Computed values

r2SCAN run on (101̄0)-oriented NiAs-type CoS surface, film thickness 5.7 Å finished: surface energy = 0.6 J/m2
PET-MAD-S 1.6 (machine-learned potential) run on (101̄1)-oriented trigonal Ca₂RaSb₂ surface (P3̄m1), film thickness 11.9 Å finished: surface energy = 0.4 J/m2
PBEsol run on (100)-oriented monoclinic Ag₂Pd₆Pt surface (C2/m), film thickness 16.6 Å finished: surface energy = 1.7 J/m2
r2SCAN run on (112̄0)-oriented trigonal TlScGeCl₆ surface (P312), film thickness 6.7 Å finished: surface energy = 0.1 J/m2
PBEsol run on (112̄0)-oriented rhombohedral HgCaBr₂ surface (R3̄m), film thickness 18.7 Å (remark: doubtful: the cells may differ in a second way, such as a distortion that only some of them made, so their differences needn't come from the stated change) finished: surface energy = 0.2 J/m2
HSE06 run on (101̄0)-oriented trigonal KCs₂I₃ surface (P3̄m1), film thickness 13.6 Å finished: surface energy = 0.2 J/m2
PBEsol run on (010)-oriented monoclinic CdMgTe₂ surface (C2/m), film thickness 6.3 Å finished: surface energy = 0.6 J/m2
PBEsol run on Ir3RhAl4 (I4/mmm), (100) surface, 8.4 Å film finished: surface energy = 2.1 J/m2
r2SCAN run on (112̄0)-oriented trigonal MgRbSbBr₆ surface (P312), film thickness 14.1 Å finished: surface energy = 0.1 J/m2
r2SCAN+rVV10+SOC run on (010)-oriented monoclinic BaC₂ surface (C2/c), film thickness 4.7 Å finished: surface energy = 0.7 J/m2
MACE-MPA-0 (machine-learned potential) run on (100)-oriented tetragonal Ni₄Pt₅Co₄ surface (I4/m), film thickness 9.4 Å finished: surface energy = 2.5 J/m2
r2SCAN run on (100)-oriented tetragonal RhIrW₂ surface (I4/mmm), film thickness 5.8 Å finished: surface energy = 3.6 J/m2